DFT results

| crystal | symmetry | system | functional | remark | result |
|---|---|---|---|---|---|
| SrScPt₂In | No. 119 | substitutional Mg on the In site (Mg_{In}), 1 in 5 | GGA-PBEsol | - | electronic density of states near the Fermi level (within about 0.4 eV) 0.630 states/eV per atom |
| In₅AlAs₃Sb₃ | No. 6 | substitutional Cd on the In site (Cd_{In}) (site 4 of 5), 1 in 10 | LDA | doubtful: it includes the strain energy of another functional's geometry | energy of substitution 0.61 eV |
| rock-salt InAs | Fm-3m | Ge substituting for As, 1 in 16 | OFR2 | - | electronic density of states near the Fermi level (within about 0.4 eV) 0.541 states/eV per atom |
| MgHfNi2Bi2 | I-42d | (110) surface, 6.5 Å film | HISS | - | electron affinity 3.96 eV |
| Cr3Si-type Mo₃Pt | - | substitutional Ni on the Pt site (Ni_{Pt}), 1 in 8 | r²SCAN | - | energy of substitution 0.59 eV |
| AgSnMnTe₃ | No. 11 | - | r²SCAN | - | net magnetic moment μ 0.67 μ_B/atom |
| Ca₃Pd(1 0 0) | No. 62 | 7.7 Å film | GGA-PBEsol | - | surface formation energy 0.63 J m-2 |
| SrMg₄Zn | No. 51 | - | HSEsol | - | electronic density of states near the Fermi level (within about 0.4 eV) 0.429 states/eV per atom |
| NiPt3Si8 | Pm-3m | - | r²SCAN | - | density 7.876 g/cm3; ⟨dNN⟩ 2.402 Å; lattice parameter along the a axis 5.679 Å; average distance from Ni to its 8 nearest neighbors 2.373 Å; average distance from Pt to its 8 nearest neighbors 2.489 Å |
| YGa₃Al₂N₆ | No. 3 | - | GGA-PBEsol | doubtful: it relaxed to a cell whose proportions differ from the given one's by over 8% | average volume per atom 12.0 Å³/atom |
| CaPdCuZn(112̄0) | No. 160 | 8.5 Å film | GGA-PBEsol | - | surface formation energy 1.15 J m-2 |
| VNi₄Si₃ | No. 123 | - | r²SCAN | - | electronic density of states near the Fermi level (within about 0.4 eV) 0.590 states/eV per atom |
| NaCl-type SnTe | - | substitutional S on the Te site (S_{Te}), 1 in 16 | r2SCAN+SOC | doubtful: the cells may differ in a second way, such as a distortion that only some of them made, so their differences needn't come from the stated change | energy of substitution -0.28 eV |
| LaIrSb | No. 189 | - | HSE06 | - | theoretical bandgap 0.00 eV |
| MnPt3O8 | R-3m | sheet, 1 layer | rVV10 | not the ground state | highest spin magnetic moment among all atomic sites 2.807 μB |
| Ga₅Al₇(1 0 0) | No. 12 | 19.7 Å film | vdW-DF-cx | - | theoretical bandgap 0.00 eV |